Computed values

When monoclinic CaMgW2O8 [C2/m] is calculated with harmonic phonons in HSE06 (as a correction to r²SCAN's), the lowest zone-center optical phonon frequency (HSE06, imaginary shown as negative) is 77 cm-1, the ω_max(Γ) (HSE06, no LO-TO splitting) is 1010 cm-1, the lowest phonon frequency at cell-doubling wavevectors (HSE06, negative if imaginary) is 47 cm-1, the wavenumber of the largest imaginary mode at the HSE06 level (written as negative, 0 if absent) is 0 cm-1, the highest phonon wavenumber from the HSE06 hybrid functional is 1032 cm-1 and the HSE06 mean phonon frequency ⟨ω⟩ is 386 cm-1.